Calculated properties

| crystal | symmetry | case | method | remark | result | measured |
|---|---|---|---|---|---|---|
| TaNb3P4 | C2 | -1.5% biaxial strain in the (001) plane | GGA-PBEsol | - | minimum optical phonon frequency ω_min at the Γ point (imaginary modes negative) 143.0 1/cm | - |
| In2NAs | P-4m2 | - | MACE-MPA-0 (machine-learned potential) | - | minimum optical phonon frequency ω_min at the Γ point (imaginary modes negative) 68.35 1/cm | - |
| cubic perovskite barium zirconate | - | starting from the R3m structure | GGA-PBEsol | - | minimum optical phonon frequency ω_min at the Γ point (imaginary modes negative) 88.61 1/cm; average high-frequency dielectric constant 4.934; long-wavelength refractive index n∞ averaged over polarisation directions 2.221; birefringence Δn (ne − no) 0.000 | electronic permittivity 4 |
| ordered Mg0.5Zn0.5Se | P3m1 | - | PET-OMat-S (machine-learned potential) | - | minimum optical phonon frequency ω_min at the Γ point (imaginary modes negative) 53.23 1/cm | - |
| Al5PAs4 | I-4 | -1.5% biaxial strain in the (001) plane | GGA-PBEsol | - | minimum optical phonon frequency ω_min at the Γ point (imaginary modes negative) 109.6 1/cm | - |
| PtPd2NiSi4 | P4mm | - | MACE-MPA-0 (machine-learned potential) | - | minimum optical phonon frequency ω_min at the Γ point (imaginary modes negative) 70.54 1/cm | - |
| NiCuZn2 | Pmmm | - | PET-OMat-S (machine-learned potential) | - | minimum optical phonon frequency ω_min at the Γ point (imaginary modes negative) 125.6 1/cm | - |
| orthorhombic CaCl2 | Pnnm | +1.2% biaxial strain in the (010) plane | GGA-PBE | doubtful: the cell may not be fully relaxed | minimum optical phonon frequency ω_min at the Γ point (imaginary modes negative) 19.06 1/cm; average high-frequency dielectric constant 2.732; long-wavelength refractive index n∞ averaged over polarisation directions 1.653 | unstrained CaCl2 (hydrophilite, Pnnm): refractive index 1.605 (at 589 nm) |